Calculated properties

r²SCAN+rVV10 predicts that PuF5 (I4/m) has an average frequency weighted by the Pu partial VDOS of 132 cm^-1 and an average frequency weighted by the F partial VDOS of 275 cm^-1.
r2SCAN gives orthorhombic strontium metagermanate (SrGeO3) (P2_12_12_1, No. 19) a high-frequency relative permittivity of 3.04, an ionic dielectric constant of 7.05, a RI of 1.74, a Δn of 0.013, a reflectance in the transparent region below the gap of 0.073 and an α_e of 7.24 Å³ per formula unit.
HSE06 with spin–orbit coupling predicts that CB electrons in tetragonal ZnBeGe2N4 (I-4, No. 82) has a Seebeck coefficient α for a doping density of 1e+18/cm³ at 300 K of -328 μV/K, a Seebeck coefficient α for a doping density of 1e+19/cm³ at 300 K of -147 μV/K and a Seebeck coefficient α for a doping density of 1e+20/cm³ at 300 K of -40 μV/K.
r2SCAN gives ScInSeS (R3m) a Kurtz–Perry effective second-harmonic generation coefficient d_KP of 32.2 pm/V, a largest nonlinear optical coefficient d with fundamental and second harmonic polarised in the same direction of 67.4 pm/V and a Miller δ of 0.044 pm/V.